DFT results

Crystal & System & Functional & Remark & Result \\
\hline
adatom-reconstructed clean Si(111)-2×2 & reaction P(SiH3)3(g) → P(SiH3)2* + SiH3* (dissociative adsorption; P(SiH3)2 goes to the Si adatom and SiH3 to the Si rest atom) at an adatom and the nearest rest atom (bare Si and bare Si), surface supercell of 1.54 nm² & HSE06-D3(BJ)//r2SCAN+rVV10 & not checked against measurements & energy of the product relative to the separated reactants -2.84 eV \\
O/W(110) at a coverage of 10.6 atoms/nm² & recoil ejection of W from the surface, kick along the outward normal to W, 10 W-W and 3 W-O bonds to the surface, 1.16 Å below the highest atom, 0.85 nm² cell at 0 K, one trajectory at 17.97 eV recoil & r2SCAN molecular dynamics & - & E⊥(W) at t = 107.4 fs 4.29 eV; E⊥(W) at t = 132.34 fs 2.99 eV; E⊥(W) at t = 164.15 fs 2.26 eV; E⊥(W) at t = 198.2 fs 1.96 eV; E⊥(W) at t = 233.77 fs 1.83 eV \\
the aqueous reaction SiH(CH3)3 + H2O2 → Si(OH)(CH3)3 + H2O & undissociated molecules at 1 mol/L in pure water, no explicit solvent & ωB97M-V/C-PCM//B3LYP-D4 & checked against only a few measurements & Gibbs free energy of reaction at 25 °C -432.6 kJ mol⁻¹ \\
Ge(110), with one H on each top Ge atom, after replacing 8.8 H per nm² by Cl & removal of one surface atom as GeCl2(g), 1.36 nm² cell & HSE06//r2SCAN+rVV10 & not checked against measurements; an upper bound & removal energy of the most easily removed site found, with surface species providing any ligands 1.46 eV \\
the reaction N2O* → NO* + N* on Rh(111) precovered with 1.3 hfac per nm² & 1.57 nm² cell, hfac: hexafluoroacetylacetonate & harmonic transition-state theory on RPBE//rev-vdW-DF2 & the reactant is unbound in this method, so this means little & 200 °C forward rate constant, log10(k/s⁻¹) 9.2; 300 °C forward rate constant, log10(k/s⁻¹) 9.8; 400 °C forward rate constant, log10(k/s⁻¹) 10.2 \\
fluorinated monoclinic HfO₂(-111) surface (18.3 F/nm²) & surface Hf atom (bonded to 4 F and 4 O; 2.2 Å below the adsorbate-free surface's top heavy atom) beside intact adsorbed EtCOOH, surface coverage 0.76 nm⁻² & PBEsol ΔSCF on r2SCAN+rVV10 geometries & its lab check passed, but had no case like this; the surface is metastable, as it has a lower form; a bond of the surface opens; less sure for a transition metal in a compound & Hf 4f7/2 binding energy shift relative to the substrate peak 0.88 eV \\
amorphous In-Ga-Zn oxide (In:Ga:Zn = 2:3:1) & O atom (bonded to 2 In and 1 Ga; 3.45 Å from the defect) at interstitial H (charge -1; as a hydroxyl; nearest metals Ga at 2.5 Å, In at 2.7 Å, In at 2.8 Å, In at 3.0 Å and Ga at 3.0 Å) & r2SCAN & not checked against measurements; a learned potential made the glass; it may ionize in a larger cell; metals trap two of the electrons, and in HSE06 such forms are almost never as stable as charge +1; without the cell's charged background, about 0.2 eV higher per unit of positive charge; with the core hole its sign may differ & initial-state O 1s binding energy relative to the average for oxygen in the defect-free film -0.37 eV; defect-induced initial-state shift in the O 1s binding energy of the same atom 0.02 eV \\
antipolar HfO₂ (Pbca) with Sr at 6.25% of cation sites and 3.12% of O sites left vacant for charge compensation, dopants filling neighbouring cation planes sequentially, planes normal to c of the polar phase & Hf₃₀Sr₂O₆₂ cell at its equilibrium lattice parameters & r2SCAN+rVV10 & - & effective coordination number of Sr 6.3; average bond length of Sr 2.447 Å; effective coordination number of Hf 6.6; average bond length of Hf 2.127 Å; effective coordination number of O 3.3; average bond length of O 2.129 Å \\
Cl diffusion in bulk Mo & - & RPBE & the same calculation in r2SCAN missed its lab check & ΔE_int for Cl (interstitial or interstitialcy, relative to the most stable Cl state there) 2.92 eV \\
pristine (111) facet of Ir & ordered monolayer of the phosphonic acid C6H2F5O3P (R-PO(OH)2 → RPO3H* + ½ H2, R = pentafluorophenyl), 3.14 molecules/nm², 2 per cell & optB88-vdW on rev-vdW-DF2 geometries & not checked against measurements; noisy by about 0.05 eV & WF of the uncoated surface 5.77 eV \\
amorphous In-Ga-Zn oxide (In:Ga:Zn = 1:1:2) & Zn atom (bonded to 3 O; to 4 O without the defect; 2.17 Å from the defect) at an O vacancy holding one H (charge +1; as H on metal; the missing O was bonded to 1 Ga and 3 Zn; nearest metals Zn at 1.8 Å, Zn at 1.8 Å, Zn at 2.2 Å, Ga at 2.7 Å and Zn at 3.3 Å) & r2SCAN & not checked against measurements; a learned potential made the glass; without the cell's charged background, about 0.2 eV higher per unit of positive charge; with the core hole its sign may differ & initial-state Zn 1s binding energy relative to the average for zinc in the defect-free film 0.83 eV; defect-induced initial-state shift in the Zn 1s binding energy of the same atom 0.73 eV \\
amorphous In-Ga-Zn oxide (In:Ga:Zn = 3:2:1) & metal with a share of the trapped electrons at interstitial H (charge -1; with two electrons trapped on metals) & r2SCAN ΔSCF & not checked against measurements; a learned potential made the glass; without the cell's charged background, about 0.2 eV higher per unit of positive charge; most sites may ionize in a larger cell; some sites include a lasting rearrangement of the glass; most sites are probably less stable than at charge +1 & In 3d core-level shift (CLS) averaged over 45 In sites and referenced to the mean In binding energy in the defect-free film -0.36 eV; lowest In 3d binding energy shift among 45 In sites with respect to the In average in the defect-free film -0.87 eV; In 3d binding energy minus its mean over In atoms in the defect-free film, highest of 45 sites where the atom in question is In 0.09 eV; In 3d core-level shift (CLS) averaged over the 10 sites with 3 O as bonded neighbours and referenced to the mean In binding energy in the defect-free film -0.41 eV; In 3d core-level shift (CLS) averaged over the 22 sites with 4 O as bonded neighbours and referenced to the mean In binding energy in the defect-free film -0.33 eV; In 3d core-level shift (CLS) averaged over the 11 sites with 5 O as bonded neighbours and referenced to the mean In binding energy in the defect-free film -0.37 eV \\